Simulation summary

compound & case & method & remark & vacancy-mediated migration barrier into an adjacent Ni vacancy [eV] \\
\hline
tin in place of an nickel atom in amorphous Ni$_{50}$Ta$_{50}$ & site-averaged & RPBE on r2SCAN geometries & not checked against measurements; a learned potential made the glass; only 1 site gave a value; sites were chosen for an easy hop of the host's atom & 2.63 \\